Q: What does PBEsol give for rhombohedral InGaAl3Sb5 in No. 160?
A: The lowest zone-center optical phonon frequency (negative if imaginary) is 28.45 cm⁻¹.

Task: estimate the HSE06 result for Co on the Si site in wurtzite-stannite Cu2CdSiS4 (1 in 4).
Answer: calculated largest energy gap near the Fermi level 1.841 eV, calculated electronic gap between occupied and empty levels 0.000 eV, net μ_spin per cell 1 Bohr magnetons and highest spin moment of any atom 2.221 Bohr magnetons
In the lab, undoped Cu2CdSiS4 (orthorhombic, Pmn21) shows a band gap of 2.45 eV.